Simulation summary

crystal; symmetry; functional; calculated min. direct gap (G0W0, incl. SOC) [eV]; calculated difference between the direct and fundamental band gaps (G0W0+SOC) [eV]
AgMgGaTe3; Cm; G0W0@r²SCAN (with r²SCAN's spin-orbit coupling added); 1.19; 0.00